crystal	symmetry	system	method	remark	result	experiment
LaAuInGa<sub>2</sub>	Imm2	-	PET-MAD-S 1.6 (machine-learned potential)	-	bulk modulus B<sub>0</sub> 84 GPa	-
MgSiAsP	P-4	2/2 superlattice	DFT-PBEsol	-	elastic-constant Debye temperature T<sub>D</sub> 367.8 K	-
orthorhombic copper germanium selenide	-	-	SCAN	-	DOS near E<sub>F</sub> (about ±0.4 eV) 0.179 states/eV per atom	-
Fe<sub>2</sub>CoAl<sub>2</sub>Ga<sub>2</sub>	Cmm2	2/2 superlattice	OFR2	doubtful: the average over energy may be far from the value at the Fermi level itself, and can even change the other way	DOS near E<sub>F</sub> (about ±0.4 eV) 0.656 states/eV per atom	-
Ir4GaSn2Pb	P-6m2	1 + 1 superlattice	PET-OMat-S (machine-learned potential)	-	average volume per atom 19.6 Å³/atom	-
Nb3Sb	Pm-3n	-	MS-B86bl	-	E<sub>form</sub> -0.37 eV/atom	-
Ta5VPdAu	Pmm2	1 + 1 superlattice	DFT (LDA)	-	magnetization M 0.00 Bohr magnetons per atom	-
VPdPt	Pmmm	1 + 1 superlattice	DFT-PBEsol	-	computed bandgap 0.00 eV	-
CoAgCu4	Amm2	1 + 1 superlattice	HISS	-	magnetization M 0.32 Bohr magnetons per atom	-
cubic barium zirconate	-	-	SCAN+rVV10	-	E<sub>form</sub> -3.74 eV/atom	formation enthalpy -1779.5 kJ/mol (298 K)
A15 Mo<sub>3</sub>Ir	-	-	DFT-HSE06	-	average volume per atom 15.1 Å³/atom	-
TiVMo2Se4Te4	P3m1	2 + 2 superlattice	r2SCAN+rVV10	-	D<sub>calc</sub> 6.551 g/cm³; average nearest-neighbor distance 2.618 Å; length of lattice vector a 3.490 Å; c-axis lattice parameter 53.69 Å; mean interatomic distance between titanium and its 6 nearest neighbouring atoms 2.611 Å; mean interatomic distance between vanadium and its 6 nearest neighbouring atoms 2.572 Å	-